Calculated properties

vdW-DF predicts that Ir$_{3}$RhO$_{8}$ [Cmmm, No. 65] (+1% biaxial strain in the (001) plane) has a density of states N(E) averaged over approximately E$_{F}$ ± 0.4 eV of 0.537 states/eV per atom, a ΔE vs. the undeformed cell of 2.761 meV atom⁻¹ and an average in-plane stress (σ$_{xx}$ + σ$_{yy}$)/2 (tensile > 0) of 3.809 GPa.
PBE gives Fe$_{6}$TaSi$_{6}$ [P6/mmm, No. 191] (remark: not the ground state) a density of states N(E) averaged over approximately E$_{F}$ ± 0.4 eV of 0.854 states/eV per atom, a spin polarization near E$_{F}$ of -46.25 % and a largest on-site spin moment of 1.242 Bohr magnetons.
r2SCAN+rVV10 gives RuSr$_{2}$O$_{4}$ [Fmmm, No. 69] a density of states N(E) averaged over approximately E$_{F}$ ± 0.4 eV of 0.466 states/eV per atom.
r2SCAN gives Mo$_{5}$W$_{2}$N$_{7}$ [P-6m2, No. 187] (+3% biaxial strain in the (0001) plane, other dimensions held) a density of states N(E) averaged over approximately E$_{F}$ ± 0.4 eV of 0.612 states/eV per atom and an average in-plane stress (σ$_{xx}$ + σ$_{yy}$)/2 (tensile > 0) of 21.91 GPa.